Computed values

HSE run on Ta5Zr (Cmmm, No. 65) finished: density of states within about 0.2 eV of the Fermi level = 1.083 states/eV per atom, shear modulus (Hill average) = 57.19 GPa, Young's modulus (Hill average) = 154.7 GPa, Poisson's ratio (Hill average) = 0.353, longitudinal speed of sound in a polycrystal = 4.145 km/s, transverse speed of sound in a polycrystal = 1.977 km/s
BEEF-vdW run on Heusler Pd2InMg finished: density of states within about 0.2 eV of the Fermi level = 0.373 states/eV per atom, mean Fermi velocity = 9.743 10⁵ m/s, Drude plasma energy (mean over directions) = 7.808 eV, resistivity times mean free path, ρλ (mean over directions) = 8.370 10⁻¹⁶ Ω m²